First-principles data

HSE06 run on chalcopyrite LiInTe2, neutral Li-on-In antisite (Li_In), calculated in a cell of 32 atoms (remark: doubtful) finished: net spin magnetization integrated over the cell = 0.249 μ_B, maximum site-projected spin moment = 0.049 μ_B
PBEsol run on CdMgSSe (P3m1), In substituting for Cd, 1 in 9 (remark: doubtful) finished: net spin magnetization integrated over the cell = 0.059 μ_B, maximum site-projected spin moment = 0.010 μ_B
LDA run on rutile HfO2 (P42/mnm), neutral vacant Hf site (Va_Hf), calculated in a cell of 24 atoms finished: net spin magnetization integrated over the cell = 3.97 μ_B, maximum site-projected spin moment = 0.599 μ_B
r²SCAN run on MgV2O6 (C2/m), neutral vacant vanadium site (Va_V), calculated in a cell of 27 atoms finished: net spin magnetization integrated over the cell = 1 μ_B, maximum site-projected spin moment = 0.838 μ_B
PBE run on 6H-BaTiO3, neutral vacant O site (Va_O) (site 2 of 2), calculated in a cell of 30 atoms (remark: doubtful: the moment doesn't fit the electron count, so bands are partly filled on this k-mesh) finished: net spin magnetization integrated over the cell = 0.939 μ_B, maximum site-projected spin moment = 0.083 μ_B
PBE run on ZnTe (R3m), Cl substituting for Te, under +2% of biaxial strain in the (111) plane, 25% Cl (remark: doubtful) finished: net spin magnetization integrated over the cell = 0.289 μ_B, maximum site-projected spin moment = 0.028 μ_B
PBE run on SiGe5N8 (Pm), neutral Ge vacancy (site 3 of 5), 28-atom cell finished: net spin magnetization integrated over the cell = 4 μ_B, maximum site-projected spin moment = 1.147 μ_B
PBE run on Mg3InGaO6 (R3m), N replacing O (N_O) (site 3 of 6), 1/18 substitution finished: net spin magnetization integrated over the cell = 1 μ_B, maximum site-projected spin moment = 0.740 μ_B
PBEsol+D3(BJ) run on α-BeI2, B replacing Be (B_Be), 25% B-doped (remark: doubtful) finished: net spin magnetization integrated over the cell = 0.250 μ_B, maximum site-projected spin moment = 0.030 μ_B
PBEsol run on ordered InAs0.75P0.25 (P-43m), neutral native As interstitial (As_i), calculated in a cell of 32 atoms (remark: doubtful: the moment doesn't fit the electron count, so bands are partly filled on this k-mesh) finished: net spin magnetization integrated over the cell = 0.851 μ_B, maximum site-projected spin moment = 0.165 μ_B
PBEsol run on CsKO (F-43m), neutral vacant K site (Va_K), calculated in a cell of 48 atoms finished: net spin magnetization integrated over the cell = 0.998 μ_B, maximum site-projected spin moment = 0.067 μ_B
RPBE run on Sc2GaN3 (P-3m1), neutral vacant Ga site (Va_Ga), calculated in a cell of 24 atoms (remark: doubtful) finished: net spin magnetization integrated over the cell = 0.162 μ_B, maximum site-projected spin moment = 0.024 μ_B